DFT results

We ran PBEsol on the point defect Hf_Zr (14-fold site) in hexagonal AgSb₃Zr₅ (P6₃/mcm) (doped with 10% hafnium) and found that its density of states within about 0.4 eV of the Fermi level is 0.655 states/eV per atom.
We ran LDA on the point defect V_Fe× in tetragonal sodium iron arsenide (NaFeAs) (P4/nmm) (24 atoms per supercell) and found that its density of states within about 0.4 eV of the Fermi level is 0.596 states/eV per atom.
We ran rev-vdW-DF2 on the point defect Ge_Si (next to 6 Ni and 3 Pd) in trigonal NiPdSi (P31m) (1/9 substitution) (remark: doubtful: it includes the strain energy of another functional's geometry) and found that its substitution energy is 0.9 eV.
When a sheet of Sb2Te2Se is calculated with HSE06@PBE (remark: doubtful), the ionization energy is 5.2 eV.
Experiment gives CdS (P63mc) a band gap of 2.45 eV (wurtzite, direct). When greenockite (cadmium monosulfide) is calculated with HSE06, the calculated smallest direct gap is 2.216 eV.
When the point defect Si_Ga (site 1 of 2) in defect chalcopyrite zinc gallium telluride (I4̄) (1/10 substitution) is calculated with PBE (remark: doubtful), the substitution energy is 1.5 eV.
When the (001) surface of orthorhombic Ag₂Mg (Cmcm) (4.8 Å thin film) is calculated with PBE, the density of states within about 0.2 eV of the Fermi level is 0.407 states/eV per atom.
When the point defect Ge_Se× (site 1 of 3) in monoclinic Ge₃S₂Se₂Sn (Pm) (32 atoms per supercell) is calculated with rVV10, the mean outward shift of the defect site's first shell of neighbours is 0.011 Å and the largest shift of a host atom is 0.231 Å.
We ran SevenNet-0 (machine-learned potential) on monoclinic Ge₃N₈Si₃ (C2) and found that its energy of formation is -0.6 eV/atom.
We ran HSE06@PBE on the (100) surface of monoclinic Mg₄S₅Zn (C2/m) (21.2 Å thin film) and found that its calculated band gap is 2.4 eV.
We ran MACE-MPA-0 (machine-learned potential) on the (112̄0) surface of hexagonal N₂NbTi (P6̄m2) (5.9 Å thin film) and found that its surface energy is 2.3 J/m2.
When the (101̄0) surface of wurtzite magnesium telluride (P6₃mc) (12.0 Å thin film) is calculated with PBE, the surface energy is 0.3 J/m2.